Computed values

MnCo3 in Fm-3m, (110)-oriented surface
functional: r²SCAN
work function φ: 4.90 eV